formula, space group, system, method, remark, result, experimental value
ZnCd2Se3, P3m1, -2% uniaxial strain along [0001], HSE06 hybrid DFT, -, lowest zone-center optical phonon frequency (negative if imaginary) 23.91 1/cm, -
ordered Ba₂ZnSb₁.₅P₀.₅, No. 8, -, HSE06 hybrid DFT, -, computed min. direct gap 1.073 eV, -
SrPb₄Se₅, No. 71, -, DFT (PBEsol), doubtful, "orientationally averaged electronic relative permittivity ε_r,∞ 16.01; lattice thermal conductivity (κ_xx + κ_yy + κ_zz)/3 at 300 K 1.328 W/(m K); isotopically pure lattice thermal conductivity κ_pure at 300 K, averaged over x, y and z 1.332 W/(m K); zero-frequency electronic refractive index (directional average) 4.001", -
MgNi₂Ga, No. 194, -, DFT (PBEsol), -, ρ(300 K) 10.0 μΩ cm, -
RbCN, No. 59, -, r2SCAN0, -, V/N 26.1 Å³ per atom, -
Cu₂HgSiSe₃S, No. 8, -, DFT (PBEsol), -, bulk elastic modulus 72 GPa, -
Hf₂SnS₄Se₂, No. 156, -, r2SCAN+D3(BJ), -, heat of formation -1.37 eV/atom, -
MoRh₂Zn, No. 139, -, DFT (PBEsol), -, "elastic stiffness coefficient c13 208.1 GPa; elastic stiffness coefficient c33 376.3 GPa; elastic stiffness coefficient c44 99.46 GPa; direction-averaged Drude plasma frequency 4.109 eV; ab-plane unscreened plasma frequency 4.190 eV; ħω_p,c 3.944 eV", -
ZnTi, No. 187, -, r2SCAN meta-GGA, -, "density 5.885 g/cm3; mean NN distance 2.757 angstrom; unit-cell edge length a 2.877 angstrom; cell length c 13.38 angstrom; ⟨d_NN⟩ (Zn site, 12-fold coordination) 2.805 angstrom", -
ordered GeTe₀.₅Se₀.₅, No. 6, -, DFT (PBEsol), -, V/N 24.5 Å³ per atom, -
Mg4NiTl, I422, -, PET-OMat-S (machine-learned potential), -, heat of formation -0.01 eV/atom, -
ordered Cd₀.₅Zn₀.₅Se₀.₅Te₀.₅, No. 156, -, r2SCAN meta-GGA, -, lowest zone-center optical phonon frequency (negative if imaginary) 20.07 1/cm, -
ZnSe, R3m, "+2% biaxial strain in the (0001) plane, other dimensions held", HSE06 hybrid DFT, -, computed energy gap 2.15 eV, unstrained ZnSe (F-43m): band gap 2.7 eV (bulk)
LaAg₂GeSi, No. 107, -, SevenNet-l3i5 (machine-learned potential), -, "elastic stiffness coefficient c44 32.86 GPa; ν_VRH 0.338; polycrystalline P-wave velocity 4.093 km/s; speed of sound (shear waves, polycrystal) 2.026 km/s; Debye temperature from elastic constants 246.5 K", -
B₅N₃PAs, No. 44, -, HSE06 hybrid DFT, -, d_max from P to its first coordination shell 1.879 angstrom, -
SnPbSi₄C₂Ge₄, No. 8, -, SevenNet-0 (machine-learned potential), -, "speed of sound (shear waves, polycrystal) 2.116 km/s; Debye temperature from elastic constants 258.2 K", -
TiWC₂, No. 160, -, r2SCAN meta-GGA, -, lowest zone-center optical phonon frequency (negative if imaginary) 202.7 1/cm, -
VMoF₆, No. 148, under uniaxial strain of +2.25% in the [112̄0] direction, HISS, -, total magnetic moment per atom 0.62 Bohr magnetons per atom, -
Sc3Cu2Zn3, P-62m, -, DFT (PBEsol), -, lowest zone-center optical phonon frequency (negative if imaginary) 90.95 1/cm, -
ordered CaMg₀.₅Zn₁.₅, No. 166, -, r2SCAN+D3(BJ)-ATM, -, V/N 21.0 Å³ per atom, -
CaWSe₄, No. 88, -, HSE06 hybrid DFT, -, computed energy gap 1.05 eV, -
ordered Hf₀.₅Zr₀.₅SeTe, No. 8, "under biaxial strain of +3% in the (100) plane, other dimensions fixed", HSE06+D3(BJ), -, computed energy gap 0.37 eV, -
TaRu₂Cu, No. 225, -, DFT (PBEsol), without LO-TO splitting, highest-frequency Γ mode without LO–TO splitting 201 1/cm, -
Mg₂CuAgSb₂, No. 115, -, r2SCAN meta-GGA, -, average DOS within approximately ±0.4 eV of the Fermi level 0.102 states/eV per atom; shear modulus (VRH average) 31.92 GPa; Young's modulus (Voigt–Reuss–Hill average) 83.22 GPa; ω_max(Γ) of the simulation cell 216.2 1/cm; energy relative to the composition-weighted average of MgAgSb and MgCuSb in their F4̄3m forms 5.407 meV atom⁻¹; ν_VRH 0.303, -
ordered Ta₂.₅Nb₀.₅C₂, No. 83, external pressure of 6 GPa, HSE06 hybrid DFT, -, V/N 11.7 Å³ per atom, -
Ta₂ZnGa₃, No. 166, -, rev-vdW-DF2, -, heat of formation -0.08 eV/atom, -
LiIBr2, P63/mmc, -, WC, -, heat of formation -0.95 eV/atom, -
In2Al2AsSb3, Pmm2, -, TM, -, directional harmonic mean hole mass ⟨1/m_h*⟩⁻¹ 0.128 m_e, -
CrTiSi2C4, P3m1, -, DFT (PBEsol), -, average DOS within approximately ±0.2 eV of the Fermi level 0.288 states/eV per atom; spin polarisation of the electronic states near the Fermi level 10.46 %; shear modulus (VRH average) 57.83 GPa; Young's modulus (Voigt–Reuss–Hill average) 158.0 GPa; elastic stiffness coefficient c11 343.1 GPa; elastic stiffness coefficient c12 128.8 GPa, -
RaS₂, No. 15, -, HSE06 hybrid DFT, -, V/N 32.0 Å³ per atom, -
anatase hafnia, -, -, r2SCAN meta-GGA, -, computed min. direct gap 5.306 eV, HfO2 (phase not stated): smallest direct gap 5.9 eV
ordered BeHg₀.₅Zn₀.₅Se₂, No. 8, -, MACE-MPA-0 (machine-learned potential), without LO-TO splitting, highest-frequency Γ mode without LO–TO splitting 495 1/cm, -